DFT results

Crystal	Symmetry	System	Functional	Result	observed
MgZn7Te8	Pm, monoclinic	uniaxially strained by +2.4% along [100], zero transverse strain	DFT-PBEsol	computed direct band gap 1.137 eV	-
Ba3VO5	I4/mcm	-	DFT (LDA)	magnetic moment per atom 0.11 Bohr magnetons per atom	-
Cu2Sc3GaO8	R-3m	-	WC	magnetic moment per atom 0.13 Bohr magnetons per atom	-
Sc3Ga2N5	I4/mmm	on the lattice of Sc3In2N5	DFT-PBE	average nearest-neighbor distance 2.258 Å; average Ga-site bond length (6 nearest neighbors) 2.289 Å	-
fcc Ni	-	-	DFT-PBEsol	DOS near E_F (about ±0.2 eV) 1.649 states/eV per atom; Fermi velocity averaged over the Fermi surface 2.843 10⁵ m/s; spin polarisation in the vicinity of the Fermi level -79.28 %; VRH shear modulus G 105.7 GPa; VRH Young's modulus 274.5 GPa; C11 312.6 GPa	shear modulus 76 GPa (typical value), Young's modulus 207 GPa, C11 246.5 GPa (cubic, single crystal, 298 K)
In4Se3S	P3m1, trigonal	-	PBE+D3(BJ)	cell volume per atom 28.3 Å³ per atom	-
CoPt2NiSi4	Pm	-	DFT-PBEsol	d_min(Co–first shell) 2.263 Å; largest Co–ligand distance in the first coordination shell 2.402 Å	-
alpha-GaPO4	P3121, trigonal	-	DFT (LDA)	conduction-band effective mass 0.55 m_e	-
Na2Se	P63/mmc, hexagonal	at a pressure of 0.5 GPa	WC	computed bandgap energy 1.08 eV	-
D019 Ti3Al	-	-0.75% biaxial strain parallel to (0001)	DFT-PBEsol	lowest optical phonon frequency at Γ (imaginary shown as negative) 145.0 cm-1	-
AgCu2AuSn2	I4mm, tetragonal	at a pressure of 1.5 GPa	DFT-PBE	cell volume per atom 18.8 Å³ per atom	-
SnGe2SiO8	Pm	-3% uniaxial strain along [010]	rigid-ion Morse (force field)	cell volume per atom 9.6 Å³ per atom	-